Calculated properties

Ru4Rh3 (P-3m1) / DFT-r2SCAN / density 12.44 g/cm³ / energy above competing phases 10 meV/atom / cohesive energy 5.93 eV/atom / states at Fermi level 0.98 per eV per atom